Calculated properties

Compound; Case; Theory; Remark; Result
clean TiN(100) surface; "Co(CO)3(NO) adsorbed on a full inhibitor layer of aniline (bound by aniline → C6H6N* + ½ H2; 4.5 per nm²), simulation cell cross-section 1.78 nm²"; optB88-vdW//r²SCAN+rVV10; not checked against measurements; molecular adsorption energy (negative if bound) -0.39 eV
amorphous RuO₂ film on Ru(0001) bearing 3.8 OH/nm² (model of the native oxide on Ru); "reaction Mo(NtBu)2(NMe2)2 → C12H29MoN4* + H* (by C-H scission; Mo(NtBu)2(NMe2)2 = bis(tert-butylimido)bis(dimethylamido)molybdenum), simulation cell cross-section 1.57 nm²"; rev-vdW-DF2//r²SCAN+rVV10; "not checked against measurements; its electronic state is in doubt; one patch of a glass that a learned potential made"; reaction energy (from the separated reactants to the adsorbed products, with the surface annealed) -2.19 eV
clean ruthenium (0001) surface; "reaction Ru(tmm)(CO)3 → C7H5O3Ru* + H* (by C-H scission; Ru(tmm)(CO)3 = tricarbonyl(trimethylenemethane)ruthenium) at a full inhibitor layer of 1-octanethiol (bound by OctSH → C8H17S* + ½ H2; 5.7 per nm²), A = 1.57 nm², P = 10 Pa"; transition-state theory on rev-vdW-DF2//r²SCAN+rVV10; "not checked against measurements; from a constrained structure, not a true saddle; the final products' energy is unknown; the inhibitors move aside, over an unknown barrier; with estimated vibrations"; "log10 of the net rate per site in s⁻¹, ignoring competing reactions (150 °C) -64.2; log10 of the net rate per site in s⁻¹, ignoring competing reactions (250 °C) -52.2; log10 of the net rate per site in s⁻¹, ignoring competing reactions (350 °C) -44.0"
clean tungsten (110) surface; "reaction Hf(NMe2)4 → C8H23HfN4* + H* (by C-H scission; Hf(NMe2)4 = tetrakis(dimethylamido)hafnium) at a full inhibitor layer of (dimethylamino)dimethyl(3,3,3-trifluoropropyl)silane (bound by SiMe2(C2H4CF3)(NMe2) → SiC6H13NF3* + CH3*; 1.3 per nm²), A = 1.48 nm², P = 10 Pa"; transition-state theory on optB88-vdW//r²SCAN+rVV10; "not checked against measurements; an unconfirmed saddle; the inhibitors move aside, over an unknown barrier; with estimated vibrations"; "Arrhenius activation energy of the reaction from the adsorbed state (250 °C) 0.49 eV; log10 of the rate constant of the reaction from the adsorbed state in s⁻¹ (250 °C) 3.8; log10 of the reverse rate constant in s⁻¹ (250 °C) 10.2; log10 of the reaction probability per collision (250 °C) -3.0"
GaN(0001) with 75% of the surface Ga atoms bearing OH and 25% bearing H₂O; reaction O-H* + MoF6 → O-MoF5* + HF, A = 1.05 nm², P = 10 Pa; transition-state theory on rev-vdW-DF2//r²SCAN+rVV10; "not checked against measurements; the polar slab has an unscreened field; the slab has a lower form"; "Arrhenius activation energy of desorption of the gaseous product (250 °C) 0.86 eV; log10 of the rate constant of desorption of the gaseous product in s⁻¹ (250 °C) 8.8"
amorphous HfO2 with 6.7 OH per nm²; "reaction O-H* + HfCp(OMe)3 → O-Hf(OMe)3* + CpH (HfCp(OMe)3 = (cyclopentadienyl)trimethoxohafnium) at a full inhibitor layer of (dimethylamino)trimethylsilane (bound by SiMe3(NMe2) + H* → SiC3H9* + C2H7N; 2.5 per nm²), 1.19 nm² cell, gas at 10 Pa"; transition-state theory on rev-vdW-DF2//r²SCAN+rVV10; "not checked against measurements; one patch of a glass that a learned potential made; with estimated vibrations"; log10 of the rate constant of the reaction from the adsorbed state in s⁻¹ (250 °C) -14.0
amorphous SiO₂ surface bearing 4.1 OH groups per nm²; "reaction O-[C6H15Si]* + HfCl4 → O-HfCl3* + [C6H15Si]Cl at a full inhibitor layer of (tert-butyl)(dimethylamino)dimethylsilane (bound by SiMe2(tBu)(NMe2) + H* → SiC6H15* + C2H7N; 2.1 per nm²), less one molecule per cell,, simulation cell cross-section 1.45 nm²"; optB88-vdW//r²SCAN+rVV10; "not checked against measurements; one patch of a glass that a learned potential made; the slab has a lower form"; "transition-state energy (relative to the separated reactants) 0.82 eV; activation barrier (from the adsorbed state) 2.00 eV; reaction energy (from the separated reactants to the adsorbed products) -0.46 eV; reaction energy (from the separated reactants to the separated products) 0.32 eV"
amorphous Al₂O₃ surface bearing 7.2 OH groups per nm²; "reaction O-H* + GaCl3 → O-GaCl2* + HCl at a full inhibitor layer of aniline (bound by aniline + OH* → C6H6N* + H2O; 4.5 per nm²), A = 1.11 nm², P = 10 Pa"; transition-state theory on optB88-vdW//r²SCAN+rVV10; "not checked against measurements; from a constrained structure, not a true saddle; one patch of a glass that a learned potential made; the slab has a lower form; the top may be a constrained point on the way into the layer; with estimated vibrations"; "log10 of the net rate per site in s⁻¹, ignoring competing reactions (150 °C) -14.5; log10 of the net rate per site in s⁻¹, ignoring competing reactions (250 °C) -12.1; log10 of the net rate per site in s⁻¹, ignoring competing reactions (350 °C) -10.5"
bare Cu(111); "reaction HfCp(NMe2)3 → C11H22HfN3* + H* (by C-H scission; HfCp(NMe2)3 = (cyclopentadienyl)tris(dimethylamido)hafnium) at a full inhibitor layer of butanoic acid (bound by nPrCOOH → C4H7O2* + ½ H2; 6.1 per nm²), less one molecule per cell,, 1.48 nm² cell"; optB88-vdW//r²SCAN+rVV10; "not checked against measurements; a product has no bond to the surface, and might desorb; the inhibitors move aside, over an unknown barrier"; reaction energy (from the separated reactants to the adsorbed products) 0.76 eV
Si₀.₅Ge₀.₅(100) with OH on the Si end and H on the Ge end of each dimer, placed on alternate sides of the row; reaction O-H* + Ru(EtCp)2 → O-Ru(EtCp)* + EtCpH (Ru(EtCp)2 = bis(ethylcyclopentadienyl)ruthenium), A = 1.22 nm², P = 10 Pa; transition-state theory on rev-vdW-DF2//r²SCAN+rVV10; "this method missed its lab check on sticking probabilities; one random arrangement of the alloy"; "Arrhenius activation energy of the reaction from the adsorbed state (250 °C) 1.88 eV; log10 of the rate constant of the reaction from the adsorbed state in s⁻¹ (250 °C) -6.6; log10 of the reverse rate constant in s⁻¹ (250 °C) 7.3; log10 of the reaction probability per collision (250 °C) -16.5"
hydroxylated rutile SnO₂ (110) slab with 4.7 terminal OH/nm² and 4.7 bridging OH/nm²; "reaction O-H* + Ru(tmm)(CO)3 → O-Ru(CO)3(tmm·H)* (Ru(tmm)(CO)3 = tricarbonyl(trimethylenemethane)ruthenium) at a full inhibitor layer of (dimethylamino)trimethylsilane (bound by SiMe3(NMe2) + H* → SiC3H9* + C2H7N; 2.3 per nm²), A = 1.29 nm², P = 10 Pa"; transition-state theory on r²SCAN+rVV10; "not checked against measurements; from a constrained structure, not a true saddle; other bonds change too; sensitive to the slab's thickness; with estimated vibrations"; "Arrhenius activation energy of the reaction from the adsorbed state (250 °C) 3.29 eV; log10 of the prefactor of the reaction from the adsorbed state in s⁻¹ (250 °C) 12.9; log10 of the rate constant of the reaction from the adsorbed state in s⁻¹ (250 °C) -18.8; log10 of the reaction probability per collision (250 °C) -33.6"
amorphous Si3N4 with 4.3 NH2 and 4.3 NH per nm²; "reaction [C7H5O2]* + MoO2Cl2 → Cl* + [C7H5O2]MoO2Cl at a full inhibitor layer of benzoic acid (bound by PhCOOH + NH2* → C7H5O2* + NH3; 4.3 per nm²), less one molecule per cell,, 1.16 nm² cell"; r²SCAN+rVV10; "not checked against measurements; its edge-sharing tetrahedra may be unusually reactive; one patch of a glass that a learned potential made; the slab has a lower form"; reaction energy (from the separated reactants to the adsorbed products) 0.04 eV
Ge(100)-2×1:H, with a single H on every dimer atom; reaction Ge-H* + MoCl5 → Ge-Cl* + MoHCl4, simulation cell cross-section 1.28 nm²; r²SCAN+rVV10; not checked against measurements; "reaction energy (from the separated reactants to the adsorbed products) -0.79 eV; reaction energy (from the separated reactants to the separated products) -0.03 eV; desorption energy of the gaseous product 0.76 eV"
bare CoSi2(111), ending in a Si-Co-Si trilayer; "reaction Hf(NMe2)4 → C8H23HfN4* + H* (by C-H scission; Hf(NMe2)4 = tetrakis(dimethylamido)hafnium) at a full inhibitor layer of (dimethylamino)trimethylsilane (bound by SiMe3(NMe2) → SiC5H14N* + H*; 2.7 per nm²), 1.10 nm² cell"; r²SCAN+rVV10; "not checked against measurements; from a constrained structure, not a true saddle"; "transition-state energy (relative to the separated reactants) 3.18 eV; activation barrier (from the adsorbed state) 3.93 eV; shift of the transition-state energy by the inhibitor (inhibited less uninhibited surface, each at its best site) 5.79 eV"
bare Mo(110); "reaction Si(OH)(OtBu)3 → Si(OH)(OtBu)2* + OtBu* (Si(OH)(OtBu)3 = tris(tert-butoxy)(hydroxy)silane) at a full inhibitor layer of (dimethylamino)trimethylsilane (bound by SiMe3(NMe2) → SiC5H14N* + ½ H2; 2.0 per nm²), 1.54 nm² cell, gas at 10 Pa"; transition-state theory on rev-vdW-DF2//r²SCAN+rVV10; "not checked against measurements; a higher saddle may lie on the way; a product has no bond to the surface, and might desorb; from a constrained structure, not a true saddle; other bonds change too; the inhibitors move aside, over an unknown barrier; the product can fall back, so it assumes a further step that takes 1 s; with estimated vibrations"; "log10 of the net rate per site in s⁻¹, ignoring competing reactions (150 °C) -41.0; log10 of the net rate per site in s⁻¹, ignoring competing reactions (250 °C) -36.3; log10 of the net rate per site in s⁻¹, ignoring competing reactions (350 °C) -33.1"
clean C54-TiSi₂(001); "reaction C4H10O3P* + H2O → BuPO3H2 + OH* at a full inhibitor layer of butylphosphonic acid (bound by BuPO3H2 → PC4H10O3* + H*; 3.8 per nm²), simulation cell cross-section 1.57 nm²"; rev-vdW-DF2//r²SCAN+rVV10; "r2SCAN+rVV10 missed its lab check on layers' densities and losses; includes a rearrangement of the surface; the saddle may be that of another motion; the slab has a lower form"; activation barrier (from the adsorbed state) 0.89 eV